Simulation summary

Calculations on Na on Al's site at the threading mixed (a+c) dislocation in AlN [P63mc] (Burgers vector 1/3⟨11-23⟩, line along [0001], glide plane (1-100), lowest core structure found, one defect per 10.0 Å of line) with DFT-r2SCAN (remark: not checked against measurements) yield a core-site defect level (0/-2) above bulk Ev of 1.94 eV, a (+1/0) transition level above the bulk valence band maximum for the defect in bulk material of 0.54 eV, a (0/-1) transition level above the bulk valence band maximum for the defect in bulk material of 0.85 eV and a (-1/-2) transition level above the bulk valence band maximum for the defect in bulk material of 1.41 eV. With DFT-r2SCAN, we obtain for hydrogen interstitial at the Si-core 90-degree Shockley partial in SiC [F-43m, no. 216] (Burgers vector 1/6⟨112⟩, line along ⟨110⟩, glide plane (111), core structure: glide set, with the double-period reconstruction, one defect per 12.3 Å of line) (remark: not checked against measurements) a core-site defect level (+1/-1) above bulk Ev of 1.67 eV and a (+1/-1) transition level above the bulk valence band maximum for the defect in bulk material of 1.30 eV. With DFT-r2SCAN, we obtain for Si substituting for As at an undissociated screw dislocation in GaAs [F-43m, no. 216] (Burgers vector 1/2⟨110⟩, line along ⟨110⟩, core structure: glide set, reconstructed with a double period, one defect per 16.0 Å of line) (remark: not checked against measurements) a core-site defect level (+1/-1) above bulk Ev of 0.20 eV. With DFT-r2SCAN, we obtain for Au_Al at the Sb core of the 30° Shockley partial dislocation in AlSb [F-43m, no. 216] (Burgers vector 1/6⟨112⟩, line along ⟨110⟩, glide plane (111), core structure: glide set, with its core atoms paired along the line, one defect per 17.5 Å of line) (remark: not checked against measurements) a (+1/0) transition level above the bulk valence band maximum for the defect in bulk material of 0.03 eV, a (0/-1) transition level above the bulk valence band maximum for the defect in bulk material of 0.32 eV and a (-1/-2) transition level above the bulk valence band maximum for the defect in bulk material of 0.65 eV.